Crystal, Symmetry, Theory, Remark, Formation energy [eV per atom]
tetragonal Al2GeS, "I-42d, #122", HSE06, doubtful: it includes the strain energy of another functional's geometry, -0.48
monoclinic Br2CoCrS2, "P21/m, #11", rev-vdW-DF2, -, -0.73
BeCu3Se2Te2, C2, vdW-DF-cx, doubtful: it includes the strain energy of another functional's geometry, -0.13
monoclinic Ir2RhTe6, "C2/m, #12", PBEsol, -, -0.34
tetragonal LaSiZr, "P4/nmm, #129", HSE06, doubtful: it includes the strain energy of another functional's geometry, -0.66
Mg5STe4, I-4m2, HSE06, -, -1.12
hexagonal Ag2Pd3Y3, "P63/mcm, #193", PBEsol, -, -0.60
orthorhombic N3WY, "Pmc21, #26", HSE06, -, -1.01
Ta4AlB10, P6/mmm, r2SCAN, -, -0.55
orthorhombic CdHg2Mg2Te5, "C222, #21", HSE06, -, -0.64
monoclinic Cr6Ge4MoV5, "C2, #5", MACE-MPA-0 (machine-learned potential), -, -0.25
orthorhombic Br4CsF4Rb3, "Amm2, #38", PBEsol, -, -1.89
monoclinic HfTe8TiVZr, "Cm, #8", rev-vdW-DF2, -, -0.67
rhombohedral AgCuF6, "R-3, #148", r2SCAN, -, -1.41
orthorhombic Fe5GeMn6, "Cmmm, #65", PBEsol, -, 0.03
orthorhombic Ag2BiIn4SbTe4, "C222, #21", BEEF-vdW, -, -0.19
monoclinic SbSiTe2Y4, "P2/m, #10", PBEsol, -, -1.27
MgNbOsGa, F-43m, r2SCAN, -, -0.27
hexagonal As2PdY2, "P63mc, #186", PBEsol, -, -1.35
triclinic P4PtSi4, "P1, #1", PBEsol, -, -0.29
rhombohedral Ge4Se2SnTe3, "R3m, #160", MACE-MPA-0 (machine-learned potential), -, -0.18
Hf5ZrZn2P2, Cm, PET-OMAD-S (machine-learned potential), -, -0.63
monoclinic Hf2Mg3N6Ta, "C2/m, #12", r2SCAN+SOC, doubtful: it includes the strain energy of another functional's geometry, -1.52
monoclinic Al2Ca3Tl4, "C2/m, #12", r2SCAN+rVV10, -, -0.32